First-principles data

Q: What does PBEsol ΔSCF on r2SCAN geometries give for a Hf atom (bonded to 1 H at 1.99 Å, 5 O at 2.07 to 2.31 Å and 1 N at 2.34 Å; bonded to the added H; 2.4 Å into the amorphous HfO2 from the electrode's outer plane) at interstitial H (1.6 Å into the amorphous HfO2 from the electrode's outer plane) in a stack of TiN(001)/a-HfO2/TiN(001) stack (remark: atoms' shifts narrowly missed their lab check; one small model of the interface; the stack has a lower, rebuilt form; includes a wider rearrangement of the stack; atoms move off their sites; a final state screened by an electron from the metal, up to 1 eV under the poorly screened one; the oxide's binding energies are probably too high)?
A: The ΔBE (Hf 4f, Fermi-referenced solid minus vacuum-referenced HfF4 gas) is -8.37 eV.

Task: estimate the LAK ΔSCF on r2SCAN geometries result for a Hf atom (bonded to 5 O at 2.04 to 2.14 Å and 1 F at 2.28 Å; bonded to the added F; 2.9 Å into the amorphous HfO2 from the electrode's outer plane) at F on O's site (1.8 Å into the amorphous HfO2 from the electrode's outer plane) in a stack of Ti3AlC(001)/a-HfO2/Ti3AlC(001) stack (remark: atoms' shifts narrowly missed their lab check; one small model of the interface; the stack's own moments are left out; a final state screened by an electron from the metal, up to 1 eV under the poorly screened one; the oxide's binding energies are probably too high).
Answer: ΔBE (Hf 4f, Fermi-referenced solid minus vacuum-referenced HfF4 gas) -7.98 eV